Bi$_2$O$_2$S (Pnnm), (001) slab, 7.6 Å thin film | GGA-PBEsol | E$_{vac}$ − E$_{CBM}$ 3.3 eV